First-principles data

DFT-LDA gives Cd incorporated on the Sn sublattice (Cd_{Sn}) (7-fold site) in Co₃Sn₇ (space group No. 229) (1 of 28 replaced) an electronic DOS in a window of about ±0.4 eV centered on the Fermi energy of 0.470 states/eV per atom. r2SCAN+SOC predicts that Sb incorporated on the Si sublattice (Sb_{Si}) in Ag₂AuSe₄Si (space group No. 121) (1 of 4 replaced) has an electronic DOS in a window of about ±0.4 eV centered on the Fermi energy of 0.451 states/eV per atom. DFT-LDA gives Mo substituting for Al in B2 RuAl (space group Pm-3m) (1 in 16) an electronic DOS in a window of about ±0.4 eV centered on the Fermi energy of 0.712 states/eV per atom. HISS gives HfMo₂Nb₆ (space group No. 12) an electronic DOS in a window of about ±0.2 eV centered on the Fermi energy of 0.901 states/eV per atom. HSE gives a (100) slab of CuGaO₄Sn₂ (space group No. 12) (t_film = 11.3 Å) an ionisation energy of 5.1 eV. HSE predicts that a (100) slab of Ca₂Pd₆Sb (space group No. 12) (t_film = 4.7 Å) (remark: doubtful: it includes the strain energy of another functional's geometry) has a surface formation energy of 1.0 J m-2. GGA-PBEsol predicts that a (112̄0) slab of LaSiZn (space group No. 187) (t_film = 4.2 Å) has a surface formation energy of 1.3 J m-2. vdW-DF2 gives Pt incorporated on the Pd sublattice (Pt_{Pd}) in CaGa₄NiPd₂ (space group No. 166) (1 of 8 replaced) (remark: doubtful: it includes the strain energy of another functional's geometry) a substitutional energy of -0.2 eV. r²SCAN gives Zn incorporated on the Fe sublattice (Zn_{Fe}) (next to 8 Fe) in D03 AlFe₃ (1 of 24 replaced) an electronic DOS in a window of about ±0.4 eV centered on the Fermi energy of 0.748 states/eV per atom, a degree of spin polarisation around EF of -53.80 % and a largest atomic spin magnetic moment of 2.690 μ_B. HSE predicts that SrPd4Ag (space group F-43m) has an electronic DOS in a window of about ±0.4 eV centered on the Fermi energy of 0.461 states/eV per atom. GGA-PBEsol gives AuGaSe2 (space group P42/m) an elastic stiffness c13 of 5.99 GPa, an elastic stiffness c33 of 50.75 GPa, an elastic stiffness c44 of 3.66 GPa, a ν (Hill average) of 0.251, a longitudinal wave velocity of the polycrystalline aggregate of 1.661 km/s and a vt (polycrystal) of 0.958 km/s. r2SCAN+D3(BJ)-ATM gives a (110) slab of AgBiSn (space group No. 107) (t_film = 11.9 Å) a surface formation energy of 0.4 J m-2. HSE predicts that a (110) slab of FeGaHf₄ (space group No. 124) (t_film = 9.0 Å) has an E_vac − EF of 3.2 eV. optB88-vdW gives Au incorporated on the Ag sublattice (Au_{Ag}) in AgCaGaMg (space group No. 216) (1 of 8 replaced) an electronic DOS in a window of about ±0.4 eV centered on the Fermi energy of 0.434 states/eV per atom. HSE predicts that a neutral missing Au atom (V_{Au}) (next to 3 Ge) in Au₅Ba₄Ge₃ (space group No. 8) (36 atoms per supercell) has an electronic DOS in a window of about ±0.4 eV centered on the Fermi energy of 0.314 states/eV per atom. optB88-vdW gives neutral C in an interstitial position (Cᵢ) in BiPt₉Sn₂ (space group No. 123) (24-atom host supercell, chemical potentials taken from the elemental phases) (remark: doubtful: it includes the strain energy of another functional's geometry) an energy of formation of 3.3 eV. r²SCAN gives a neutral N antisite on the C site (N_{C}) (next to 6 Mo) in C₂CrMo₃N₂ (space group No. 156) (32 atoms per supercell) an average nearest-neighbor outward relaxation at the defect site of 0.005 Å and a maximum atomic displacement in the host lattice of 0.017 Å. HSE gives Y incorporated on the Gd sublattice (Y_{Gd}) in AgGdSi (space group No. 189) (1 of 9 replaced) an electronic DOS in a window of about ±0.4 eV centered on the Fermi energy of 0.132 states/eV per atom, a degree of spin polarisation around EF of 8.69 %, a total spin magnetic moment of the cell of 56.42 μ_B and a largest atomic spin magnetic moment of 7.101 μ_B. HSE gives a (101̄0) slab of Au₆SiSr (space group No. 166) (t_film = 7.7 Å) an electronic DOS in a window of about ±0.2 eV centered on the Fermi energy of 0.235 states/eV per atom. WC predicts that a (010) slab of Pb₃SSe₂ (space group No. 11) (t_film = 6.4 Å) (remark: doubtful: it includes the strain energy of another functional's geometry) has a surface formation energy of 0.5 J m-2. DFT-LDA predicts that the (101) surface of Zr4PtGa (space group P4/mcc) (8.4 Å film) has an E_vac − EF of 3.9 eV. HSE gives Hf incorporated on the Cu sublattice (Hf_{Cu}) in L12 Cu₃Pt (1 of 24 replaced) a substitutional energy of -2.0 eV. BEEF-vdW gives a (001) slab of Ge₂IrPt (space group No. 11) (t_film = 12.4 Å) an E_vac − EF of 4.7 eV. r2SCAN+rVV10 predicts that Mo incorporated on the Al sublattice (Mo_{Al}) in L12 Al₃Ti (space group No. 221) (1 of 24 replaced) has an electronic DOS in a window of about ±0.4 eV centered on the Fermi energy of 0.468 states/eV per atom.